Calculations on the neutral gallium self-interstitial (Ga<sub>i</sub>) in ordered Ga<sub>0.5</sub>Al<sub>0.5</sub>N (P3m1) (36-atom cell) with LDA yield a net spin moment of the cell of 1 μB and a largest spin moment on one atom of 0.055 μB.